[r2SCAN meta-GGA] Mg3Co2Ge3 [Cmcm]: cell volume per atom = 16.0 Å3/atom
[r2SCAN meta-GGA] AgGaGeS4 [I-4]: cell volume per atom = 22.8 Å3/atom
[r2SCAN+D3] HfS3 [P21/m]: cell volume per atom = 20.4 Å3/atom
[r2SCAN+U] orthorhombic perovskite YCoO3: cell volume per atom = 10.2 Å3/atom
[r2SCAN+rVV10] P2TeO7 [P21/c]: cell volume per atom = 12.9 Å3/atom
[r2SCAN+rVV10] Na5LiB2P4 [P-1]: cell volume per atom = 21.0 Å3/atom
[r2SCAN+rVV10] SrCd2Al2 [I4/mmm]: cell volume per atom = 23.6 Å3/atom
[r2SCAN+rVV10] CeNBr [P4/nmm]: cell volume per atom = 20.6 Å3/atom